DFT results

ordered La₂Zn₀.₅Cd₀.₅As₄ [I4̄2m, no. 121] by r2SCAN => cell parameter a 5.678 Å, c-axis lattice parameter 21.44 Å, theoretical density 6.404 g/cm^3, mean distance to the closest neighbouring atom 2.780 Å, distance from lanthanum to the closest atom in its first coordination shell 3.034 Å, distance from La to its farthest first-shell neighbor 3.475 Å
V-W compound V₂W₇ [P3̄m1, no. 164] by r2SCAN => cell parameter a 4.427 Å, c-axis lattice parameter 8.143 Å, theoretical density 16.69 g/cm^3, mean distance to the closest neighbouring atom 2.704 Å
Y-Pt-Pd-Al compound Y₂Pt₃PdAl₂ [P3m1, no. 156] by r2SCAN => cell parameter a 4.317 Å, c-axis lattice parameter 9.254 Å, theoretical density 10.27 g/cm^3, mean distance to the closest neighbouring atom 2.680 Å, distance from palladium to the closest atom in its first coordination shell 2.626 Å, distance from Pd to its farthest first-shell neighbor 3.092 Å
hafnium zirconium oxide (Hf₂Zr₂O) [P4/mmm, no. 123] by r2SCAN => cell parameter a 4.565 Å, theoretical density 10.00 g/cm^3, mean distance to the closest neighbouring atom 2.433 Å
Ga5Sn3 [P4/mmm] by r2SCAN (remark: doubtful: the k-mesh, or the interpolation on it, may be too coarse) => cell parameter a 3.299 Å, c-axis lattice parameter 15.79 Å
indium gallium aluminum phosphide (In₂Ga₄AlP₇) [R3m, no. 160], at 1.5 gigapascals by HSE06 => cell parameter a 3.925 Å, c-axis lattice parameter 67.55 Å, theoretical density 4.158 g/cm^3, mean distance to the closest neighbouring atom 2.372 Å, distance from phosphorus to the closest atom in its first coordination shell 2.343 Å, distance from P to its farthest first-shell neighbor 2.535 Å
Co-Ni-Ga compound Co₄Ni₃Ga [I4/mmm, no. 139], biaxially strained by -0.5% in the (001) plane by PBEsol => cell parameter a 3.438 Å, c-axis lattice parameter 14.40 Å, theoretical density 9.401 g/cm^3, mean distance to the closest neighbouring atom 2.431 Å, distance from cobalt to the closest atom in its first coordination shell 2.431 Å, distance from Co to its farthest first-shell neighbor 2.529 Å
potassium manganese vanadium fluoride (KMnVF₆) [P312, no. 149], biaxially strained by -1% in the (0001) plane by HSE06 => cell parameter a 5.442 Å, c-axis lattice parameter 5.699 Å, theoretical density 2.942 g/cm^3, mean distance to the closest neighbouring atom 2.049 Å, distance from fluorine to the closest atom in its first coordination shell 1.948 Å, distance from F to its farthest first-shell neighbor 2.126 Å